crystal; space group; system; functional; remark; result
H at an interstitial site in low-density amorphous InGaZnO4, ρ = 5.24 g cm⁻³; -; averaged across samples; r2SCAN; "a learned potential made the glass; the activation energy is too high, to judge by measurements"; long-range diffusion barrier relative to the most stable site, q = +1 1.30 eV
COS adsorbed on Ru(0001), with a quarter layer of O in hcp hollows (2×2); -; coverage 0.99 per nm², intact; rev-vdW-DF2; "partly dissociated, with a bond stretched by over 18%; at best metastable, as a reacted form is lower in r2SCAN+rVV10"; minimum C-Ru distance between adsorbate C and surface Ru 2.03 Å
β-phase Si3N4 (0001) surface functionalized with OH at 6.0 groups/nm² and NH at 6.0 groups/nm²; -; etch step (*N)2(*NH)Si(OH) + H2O(g) → (*N)2Si(OH)2···*NH2 (H2O adding across the Si-N back bond (to *NH)), lateral cell size: 1.50 nm²; rev-vdW-DF2//r2SCAN+rVV10; "r2SCAN+rVV10 missed its lab check on barriers; the surface is metastable, as it has a lower form"; "forward barrier from the adsorbed state 1.94 eV; E(TS) − E(separated reactants) 1.36 eV; reverse barrier height 0.45 eV"
monoclinic zirconium(IV) oxide; P21/c; sulfur on the oxygen site, O sublattice position coordinated by 3 Zr atoms, mean separation 2.09 Å, total spin magnetization 0 μB (charge state 0), 1 μB (charge state -1); HISS; -; "total mass-weighted distortion ΔQ (0/-1) 1.75 amu^½ Å; largest atom displacement on changing charge state, 0/-1 0.18 Å"